r2SCAN meta-GGA predicts that BaHfSb₂O₈ in C2/m, No. 12 (remark: doubtful) has a directional harmonic mean hole mass ⟨1/mh*⟩⁻¹ of 3.544 mₑ.

AK13 gives Al5PAs3Sb in Imm2 (remark: doubtful) a directional harmonic mean hole mass ⟨1/mh*⟩⁻¹ of 0.403 mₑ.

r2SCAN meta-GGA gives LaScF₆ in Fm-3m, No. 225 (remark: doubtful) a directional harmonic mean hole mass ⟨1/mh*⟩⁻¹ of 6.351 mₑ.

LAK gives YScIn₂N₄ in Pmm2, No. 25 (remark: doubtful) a directional harmonic mean hole mass ⟨1/mh*⟩⁻¹ of 0.682 mₑ.

HISS+SOC predicts that Sr₂Ca₂Cd₂As₂SbP in Cm, No. 8 has a directional harmonic mean hole mass ⟨1/mh*⟩⁻¹ of 0.270 mₑ and a ΔH_mix relative to SrCaCdAsSb (Cmc21) and SrCaCdAsP (Cmc21) of 15.11 meV/atom.

HSE06 hybrid DFT predicts that MgPbSn₂Te₄ in P2/m, No. 10 (remark: doubtful: the gap is so narrow that the bands may be inverted) has a directional harmonic mean hole mass ⟨1/mh*⟩⁻¹ of 0.064 mₑ.

M11-L predicts that K₂O in Pnma, No. 62 has a directional harmonic mean hole mass ⟨1/mh*⟩⁻¹ of 3.804 mₑ.

TM predicts that HfRuBr₆ in P-31m, No. 162 (remark: doubtful) has a directional harmonic mean hole mass ⟨1/mh*⟩⁻¹ of 8.243 mₑ.

TASK predicts that TiGe2C3 in P63mc has a directional harmonic mean hole mass ⟨1/mh*⟩⁻¹ of 0.519 mₑ.

DFT (PBEsol) predicts that MgCd₄Se₅ in I-4m2, No. 119 has a directional harmonic mean hole mass ⟨1/mh*⟩⁻¹ of 0.221 mₑ, a Voigt–Reuss–Hill shear modulus of 15.23 GPa, an E_Hill of 41.56 GPa, an elastic stiffness coefficient c11 of 77.00 GPa and an elastic stiffness coefficient c12 of 32.29 GPa.

DFT (PBEsol) gives Rb₂CdCl₂Br₂ in I4/mmm, No. 139 (remark: doubtful) a directional harmonic mean hole mass ⟨1/mh*⟩⁻¹ of 1.802 mₑ.

DFT (PBEsol) gives Sr₂AgCuO₄ in C2/m, No. 12 (remark: doubtful) a directional harmonic mean hole mass ⟨1/mh*⟩⁻¹ of 0.785 mₑ.

r2SCAN meta-GGA gives chalcopyrite ZnGeN₂ a directional harmonic mean hole mass ⟨1/mh*⟩⁻¹ of 0.446 mₑ.

DFT (PBEsol) predicts that BeHg4S5 in I-4 (remark: doubtful: the gap is so narrow that the bands may be inverted) has a directional harmonic mean hole mass ⟨1/mh*⟩⁻¹ of 0.121 mₑ.

DFT (PBEsol) gives MgPbC₄N₄S₄ in I-4, No. 82 (remark: doubtful) a directional harmonic mean hole mass ⟨1/mh*⟩⁻¹ of 1.956 mₑ.

r2SCAN meta-GGA gives NaLaAuSb in F-43m, No. 216 a directional harmonic mean hole mass ⟨1/mh*⟩⁻¹ of 0.380 mₑ.